DFT-r2SCAN predicts that monoclinic Y$_{2}$PdSi in P2$_{1}$/m has an average nearest-neighbor distance at the 9-coordinate Si site of 2.951 Å.